LiCuHfSe₃ (space group Cmc2₁, No. 36), gap: HSE06, wavelength: 589, thickness: 500
functional: DFT-PBE
calculated Kane energy parameter of the lowest vertical band-to-band transition: 0.37 eV